[r2SCAN+rVV10] BiAl3Te6 (bismuth aluminum telluride) [C2/m, No. 12]: formation energy from the elements = -0.41 eV/atom
[r2SCAN+rVV10] Ba6BiScB6O18 [R-3, No. 148]: mass per unit volume = 5.28 g/cc, energy above the lowest-energy combination of other phases = -7 meV per atom, cohesive energy Ec = 6.42 eV/atom
[r2SCAN+U, scaled to measurement] MgAgPS4 [Pna2_1, No. 33]: Mn²⁺ luminescence energy from r2SCAN+U = 1.77 eV
[DFT-r2SCAN] KV10S4 (potassium vanadium sulfide) [P4/mmm, No. 123]: formation energy from the elements = -0.67 eV/atom
[r2SCAN+rVV10] La4PoTe5 [Pmc2_1, No. 26]: bulk modulus K = 50 GPa
[r2SCAN+rVV10] TlGeTeO6 [P312, No. 149]: bulk modulus K = 93 GPa
[r2SCAN+rVV10, against HSE06's band edges] TiPtSi (titanium platinum silicide) [F-43m, No. 216], H interstitial (H_{i}): donor ionisation energy (EC − ED) = 0.53 eV, acceptor energy level EA measured from the top of the valence band = 1.15 eV, trap depth of the deepest defect level, relative to the nearest band edge = 0.53 eV, E_f(H_i⁺, EF = E_VBM) = 0.97 eV
[an estimate of Ce³⁺'s light (r2SCAN+U ΔSCF and a learned potential's force constants)] Li2SrSiO4 [I-42m]: Ce(III) luminescence Stokes shift (est.) = 0.17 eV, estimated FWHM of each of the two Ce³⁺ emission bands at 300 K = 174 meV
[DFT-r2SCAN] SrYScO4 [Pnma]: modulus of rigidity (G) = 76 GPa, modulus of elasticity = 192 GPa
[DFT-r2SCAN] intermetallic Ca4NiAu3 [Cm, No. 8]: mass per unit volume = 6.88 g/cc, energy above the lowest-energy combination of other phases = 45 meV per atom, cohesive energy Ec = 3.55 eV/atom, DOS(EF) = 0.43 per eV per atom
[DD-RSH-CAM with spin-orbit coupling] SnOF2 [Pnma, No. 62]: calculated Eg^dir − Eg (DD-RSH-CAM) = 0.00 eV
[DFT-r2SCAN] Cu3BiLa2Sr2KO10 [P-1, No. 2]: modulus of rigidity (G) = 49 GPa, modulus of elasticity = 119 GPa